We ran r²SCAN on Ru3Zn (space group P4/mmm) (on the lattice of Co3Zn) and found that its density of states within about 0.2 eV of the Fermi level is 0.832 states/eV per atom and its mean Fermi velocity is 5.058 10⁵ m/s.